TiN(001)/a-ZrO$_2$/TiN(001) stack with 5.2 extra O atoms per nm², O vacancy (1.9 Å into the amorphous ZrO2 from the electrode's outer plane; nearest its centre are Ti at 2.2 Å, O at 2.4 Å and Zr at 2.4 Å) in a stack / PBEsol on r2SCAN geometries (remark: atoms' shifts narrowly missed their lab check; one small model of the interface; a lower structure may be missing) / defect-induced Ti 2p BE shift in the initial-state approximation (one atom, 2.2 Å from the defect center): -0.51 eV / defect-induced O 1s BE shift in the initial-state approximation (one atom, 2.4 Å from the defect center): 0.29 eV / defect-induced Zr 3d XPS binding energy shift in the initial-state approximation for the one atom of the lower-valued of 2 types located 2.4 Å from the center of the defect: -0.01 eV / defect-induced initial-state Zr 3d binding-energy shift for one atom 2.4 Å from the defect center (higher-valued of 2 site types at that distance): 0.21 eV / defect-induced O 1s XPS binding energy shift in the initial-state approximation for the one atom of the lower-valued of 2 types located 2.7 Å from the center of the defect: 0.11 eV / defect-induced initial-state O 1s binding-energy shift for one atom 2.7 Å from the defect center (higher-valued of 2 site types at that distance): 0.22 eV